Q: What does spin-polarised G0W0 from HSE06 give for VAlO3 in R-3 (start: HSE06)?
A: The HSE06+G0W0 offset of the lowest empty d level above the conduction band minimum is 0.00 eV.

Q: What does spin-polarised G0W0 from HSE06 give for delafossite cuprous ferrite in R-3m?
A: The HSE06+G0W0 offset of the lowest empty d level above the conduction band minimum is 0.00 eV.